Computed values

Task: estimate the HSE06 on r2SCAN geometries result for a Ga atom (bonded to 4 O at 1.82 to 1.85 Å) in amorphous 3:1:1 indium-gallium-zinc oxide (quenched, defect-free, sample ID 4) (remark: such values missed their lab check; a learned potential made the glass).
Answer: ⁷¹Ga quadrupolar coupling constant C_Q 11.3 MHz

Task: estimate the LAK on r2SCAN geometries result for a Ga atom (neighbours O at 1.83, 1.86 and 1.89 Å; H at 1.58 Å; nearest metal Ga at 2.90 Å; 1.58 Å from the defect) at an O vacancy holding two H (charge +2; as one H on metal and a hydroxyl; the missing O was bonded to 1 In and 2 Ga; nearest metals Ga at 1.6 Å, In at 2.1 Å, Ga at 2.7 Å, Ga at 3.0 Å and In at 3.2 Å) in non-crystalline In-Ga oxide of metal composition In:Ga = 1:1 (remark: such values missed their lab check; a learned potential made the glass; the sign means little, as η is near 1).
Answer: ⁷¹Ga quadrupolar coupling constant C_Q -14.0 MHz and EFG tensor asymmetry 0.90

Q: What does LAK on r2SCAN geometries give for a Ga atom (bonded to 4 O at 1.76 to 1.88 Å) in amorphous In-Ga-Zn oxide (In:Ga:Zn = 2:1:1) (defect-free, quenched sample 7) (remark: such values missed their lab check; a learned potential made the glass)?
A: The ⁷¹Ga quadrupolar coupling constant C_Q is -22.8 MHz.

Task: estimate the r²SCAN result for a Ga atom (bonded to 4 O; 3.50 Å from the defect) at interstitial H (charge -1; as H on metal; nearest metals Zn at 1.6 Å, Ga at 1.8 Å, Zn at 2.8 Å, Zn at 2.9 Å and Ga at 2.9 Å) in amorphous 1:3:2 indium-gallium-zinc oxide (remark: such values missed their lab check; a learned potential made the glass; usually not the lowest form at this charge).
Answer: ⁷¹Ga quadrupolar coupling constant C_Q -9.6 MHz and EFG tensor asymmetry 0.36

Q: What does r²SCAN give for a Ga atom (bonded to 4 O; 3.62 Å from the defect) at interstitial H (charge -1; as a hydroxyl; nearest metals Zn at 2.4 Å, Ga at 2.4 Å, Ga at 2.9 Å, Ga at 3.1 Å and Ga at 3.6 Å) in amorphous Ga-Zn oxide (Ga:Zn = 5:1) (remark: such values missed their lab check; a learned potential made the glass; metals trap two of the electrons, and in HSE06 such forms are almost never as stable as charge +1; includes a lasting rearrangement of the glass)?
A: The ⁷¹Ga quadrupolar coupling constant C_Q is -13.5 MHz and the EFG tensor asymmetry is 0.27.

Task: estimate the LAK on r2SCAN geometries result for a Ga atom (bonded to 4 O; 3.79 Å from the defect) at an O vacancy holding one H (charge -1; as H on metal; the missing O was bonded to 2 In and 1 Zn; nearest metals Zn at 1.4 Å, Ga at 1.5 Å, In at 2.4 Å, Zn at 2.9 Å and Zn at 3.5 Å) in amorphous InGaZnO4 (cooled at 3 K/ps) (remark: such values missed their lab check; a learned potential made the glass; metals trap two of the electrons, and in HSE06 such forms are almost never as stable as charge +1).
Answer: ⁷¹Ga quadrupolar coupling constant C_Q 12.5 MHz

Task: estimate the HSE06 on r2SCAN geometries result for a Ga atom (bonded to 6 O; 3.98 Å from the defect) at interstitial H (charge +1; as a hydroxyl; nearest metals Ga at 2.4 Å, Ga at 2.5 Å, Ga at 2.7 Å, Ga at 3.1 Å and Ga at 3.3 Å) in Ga2O3 in the amorphous phase (remark: such values missed their lab check; a learned potential made the glass; includes a lasting rearrangement of the glass).
Answer: ⁷¹Ga quadrupolar coupling constant C_Q -11.6 MHz

Q: What does LAK on r2SCAN geometries give for a Ga atom (bonded to 6 O; 3.79 Å from the defect) at interstitial H (charge +1; as a hydroxyl; nearest metals In at 2.6 Å, Ga at 2.6 Å, In at 2.8 Å, In at 3.1 Å and In at 3.1 Å) in amorphous In-Ga-Zn oxide (In:Ga:Zn = 3:2:1) (remark: such values missed their lab check; a learned potential made the glass; includes a lasting rearrangement of the glass)?
A: The ⁷¹Ga quadrupolar coupling constant C_Q is -12.3 MHz.

Task: estimate the r²SCAN result for a Ga atom (bonded to 5 O; 3.18 Å from the defect) at an O vacancy holding two H (charge +2; as one H on metal and a hydroxyl; the missing O was bonded to 2 In and 1 Ga; nearest metals In at 2.1 Å, In at 2.4 Å, Ga at 2.4 Å, Ga at 3.2 Å and Zn at 3.5 Å) in amorphous In-Ga-Zn oxide (In:Ga:Zn = 3:1:2) (remark: such values missed their lab check; a learned potential made the glass).
Answer: ⁷¹Ga quadrupolar coupling constant C_Q -19.2 MHz and EFG tensor asymmetry 0.80

Q: What does HSE06 on r2SCAN geometries give for a Ga atom (bonded to 5 O at 1.83 to 2.08 Å) in amorphous 1:2:1 indium-gallium-zinc oxide (quenched, defect-free, sample ID 1) (remark: such values missed their lab check; a learned potential made the glass)?
A: The ⁷¹Ga quadrupolar coupling constant C_Q is -18.3 MHz.

Task: estimate the LAK on r2SCAN geometries result for a Ga atom (bonded to 4 O; 3.78 Å from the defect) at an O vacancy holding one H (charge -1; as H on metal; the missing O was bonded to 3 Ga; nearest metals Ga at 1.6 Å, In at 1.8 Å, Ga at 2.1 Å, Ga at 3.1 Å and Ga at 3.4 Å) in amorphous In-Ga oxide (In:Ga = 1:5) (remark: such values missed their lab check; a learned potential made the glass; metals trap two of the electrons, and in HSE06 such forms are almost never as stable as charge +1).
Answer: ⁷¹Ga quadrupolar coupling constant C_Q -16.9 MHz

Task: estimate the HSE06 on r2SCAN geometries result for a Ga atom (bonded to 4 O; 2.76 Å from the defect) at interstitial H (charge -1; as a hydroxyl; nearest metals Ga at 2.3 Å, Ga at 2.8 Å, In at 2.9 Å, Zn at 2.9 Å and In at 3.3 Å) in amorphous 2:2:1 indium-gallium-zinc oxide (remark: such values missed their lab check; a learned potential made the glass; metals trap two of the electrons, and in HSE06 such forms are almost never as stable as charge +1; includes a lasting rearrangement of the glass).
Answer: ⁷¹Ga quadrupolar coupling constant C_Q -15.5 MHz

Task: estimate the HSE06 on r2SCAN geometries result for a Ga atom (bonded to 4 O; 2.71 Å from the defect) at an O vacancy holding one H (charge -1; as H on metal; the missing O was bonded to 3 In and 1 Ga; nearest metals In at 1.6 Å, In at 1.7 Å, In at 2.5 Å, In at 3.3 Å and In at 3.4 Å) in amorphous 4:1:1 indium-gallium-zinc oxide (remark: such values missed their lab check; a learned potential made the glass; it may ionize in a larger cell; metals trap two of the electrons, and in HSE06 such forms are almost never as stable as charge +1).
Answer: ⁷¹Ga quadrupolar coupling constant C_Q 22.8 MHz

Task: estimate the r²SCAN result for a Ga atom (bonded to 5 O; 3.24 Å from the defect) at interstitial H (charge -1; as a hydroxyl; nearest metals Ga at 2.4 Å, Zn at 2.4 Å, Zn at 2.7 Å, Zn at 3.1 Å and Zn at 3.2 Å) in non-crystalline Ga-Zn oxide of metal composition Ga:Zn = 1:1 (remark: such values missed their lab check; a learned potential made the glass; metals trap two of the electrons, and in HSE06 such forms are almost never as stable as charge +1; includes a lasting rearrangement of the glass; the sign means little, as η is near 1).
Answer: ⁷¹Ga quadrupolar coupling constant C_Q -14.3 MHz and EFG tensor asymmetry 0.98

Q: What does HSE06 on r2SCAN geometries give for a Ga atom (bonded to 4 O at 1.78 to 1.91 Å) in amorphous 1:3:6 indium-gallium-zinc oxide (quenched, defect-free, sample ID 2) (remark: such values missed their lab check; a learned potential made the glass)?
A: The ⁷¹Ga quadrupolar coupling constant C_Q is 18.8 MHz.

Task: estimate the r²SCAN result for a Ga atom (bonded to 5 O at 1.88 to 2.04 Å) in amorphous 4:2:3 indium-gallium-zinc oxide (quenched, defect-free, sample ID 4) (remark: such values missed their lab check; a learned potential made the glass).
Answer: ⁷¹Ga quadrupolar coupling constant C_Q 9.6 MHz and EFG tensor asymmetry 0.42

Task: estimate the HSE06 on r2SCAN geometries result for a Ga atom (bonded to 4 O; to 5 O without the defect; 2.75 Å from the defect) at interstitial H (charge -1; as a hydroxyl; nearest metals Ga at 2.3 Å, Zn at 2.4 Å, Ga at 2.7 Å, Ga at 2.8 Å and Zn at 2.9 Å) in non-crystalline Ga-Zn oxide of metal composition Ga:Zn = 1:2 (remark: such values missed their lab check; a learned potential made the glass; metals trap two of the electrons, and in HSE06 such forms are almost never as stable as charge +1).
Answer: ⁷¹Ga quadrupolar coupling constant C_Q -23.6 MHz

Task: estimate the r2SCAN with semicore states result for a Ga atom (bonded to 4 O at 1.80 to 1.86 Å) in amorphous 2:1:3 indium-gallium-zinc oxide (quenched, defect-free, sample ID 1) (remark: such values missed their lab check; a learned potential made the glass).
Answer: ⁷¹Ga quadrupolar coupling constant C_Q -12.2 MHz

Q: What does HSE06 on r2SCAN geometries give for a Ga atom (bonded to 4 O at 1.83 to 1.87 Å) (the highest in coupling of 4 such) in amorphous In-Ga-Zn oxide (In:Ga:Zn = 1:4:1) (defect-free, quenched sample 1) (remark: such values missed their lab check; a learned potential made the glass)?
A: The ⁷¹Ga quadrupolar coupling constant C_Q is 20.2 MHz.

Task: estimate the r2SCAN with semicore states result for a Ga atom (bonded to 5 O at 1.83 to 2.00 Å) in non-crystalline In-Ga oxide of metal composition In:Ga = 1:2 (quenched, defect-free, sample ID 1) (remark: such values missed their lab check; a learned potential made the glass).
Answer: ⁷¹Ga quadrupolar coupling constant C_Q -19.2 MHz